Simulation summary

When trigonal Cu<sub>2</sub>GaAlO<sub>4</sub> (space group P-3m1, #164) is calculated with GGA-PBEsol, the ε(0) is 10.0.